With r2SCAN, we obtain for Rb2KAg3Bi2 [R-3m] an energy of formation of -0.3 eV/atom.